Calculated properties

Crystal  Space group  System  Functional  Remark  Result
SbAs  C2/m  (100) surface  r2SCAN+rVV10  -  γ_surf 0.25 J/m2
Ba2Si(BF4)2F6  P1  gap: HSE06, wavelength: 258, thickness: 500  r2SCAN with independent particles and HSE06's gap, where absorption reaches 1 per μm  0.64 eV above the gap  photon energy at which the absorption coefficient reaches 1 μm⁻¹ 11.00 eV
orthorhombic Fe2CoNi3B3  No. 69  double counting: fixed, bands: r2scan, kelvin: 600  r2SCAN+DMFT at 600 K with a fixed double counting, paramagnetic  -  DMFT gap in the paramagnetic phase 0.0 eV; maximum persistent local moment μ_loc (one Cartesian component, paramagnetic DMFT) 0.92 Bohr magnetons; maximum root-mean-square z component of the instantaneous local moment in DMFT 1.95 Bohr magnetons
Pt3Al2Se6  Pnnm  no spin  r2SCAN+rVV10  -  volume 22.1 Å^3/atom
Fe6Al9Ge  P4mm  -  r2SCAN  -  bulk modulus 123 GPa
orthorhombic Co3Ni4Pt  No. 47  (0 1 0) slab  r2SCAN  -  γ_surf 2.37 J/m2
Ba2Sr6Ti5Re3O24  R-3  -  r2SCAN+U  the magnetic order is undecided  magnetic moment per atom 0.07 μB per atom
monoclinic Cd3TeO5  No. 4  -  r2SCAN+rVV10  without spin-orbit coupling  theoretical bandgap 0.06 eV
BaMn2Ge4As3  Amm2  -  r2SCAN  the magnetic order is undecided  highest magnetic moment on any atom 3.91 Bohr magnetons; magnetisation μ0M 0.03 T; absolute spin polarisation at the Fermi level 12 %; energy of the lowest non-ferromagnetic order relative to the ferromagnetic state -349 meV per magnetic atom
cubic TiCo6Ga  No. 225  -  PBEsol  -  bulk modulus 218 GPa
orthorhombic InCr2BS6  No. 62  -  r2SCAN+rVV10  -  theoretical bandgap 0.62 eV
hexagonal KSnAs  No. 186  (0001) slab  r2SCAN+rVV10  -  γ_surf 0.53 J/m2
Ba2Ag4O3  Cmcm  -  r2SCAN  -  formation energy from the elements -1.19 eV/atom
orthorhombic Y2Rh3AuHg2  No. 65  (2 2 1) slab  r2SCAN+rVV10  -  γ_surf 1.52 J/m2
HfNbSe4  P3m1  -  r2SCAN+rVV10  -  formation energy from the elements -1.23 eV/atom
orthorhombic TiTcO4  No. 30  -  r2SCAN  not an altermagnet  current spin polarization P (maximized over direction) 0.00 %; max. AM spin splitting 0.00 eV; mean altermagnetic band splitting 0.000 eV
rhombohedral SmScS2  No. 166  -  the free ion's multiplets  -  μ_eff (free f ion, 300 K) 1.6 Bohr magnetons
monoclinic LaAlGeS5  No. 14  -  r2SCAN+rVV10  -  magnetic moment per atom 0.00 μB per atom
MgBeS2  Pmn21  -  r2SCAN+rVV10  -  formation energy from the elements -1.44 eV/atom
trigonal V9GaSn2  No. 165  -  r2SCAN  -  theoretical density 6.96 g/cm3; formation energy ΔEcp relative to the most competing phases 13 meV atom⁻¹; cohesive energy 4.46 eV/atom; DOS at the Fermi level 0.72 per eV per atom
monoclinic Ti4VO5  No. 12  double counting: following, bands: r2scan, kelvin: 600  r2SCAN+DMFT at 600 K  -  relative DMFT spectral weight of the magnetic ions at the poorer gap edge (taken as 0 for no gap or a gap set by a wide band) 0.00 %
rhombohedral Mo2CoAs3  No. 167  -  r2SCAN+rVV10  -  theoretical density 8.41 g/cm3; formation energy ΔEcp relative to the most competing phases 120 meV atom⁻¹; cohesive energy 4.55 eV/atom; DOS at the Fermi level 0.31 per eV per atom
orthorhombic MgTa2N4  No. 63  -  r2SCAN  -  theoretical density 9.45 g/cm3; formation energy ΔEcp relative to the most competing phases 89 meV atom⁻¹; cohesive energy 6.46 eV/atom
monoclinic SmPtGeBr7  No. 12  -  r2SCAN+rVV10  -  volume 28.9 Å^3/atom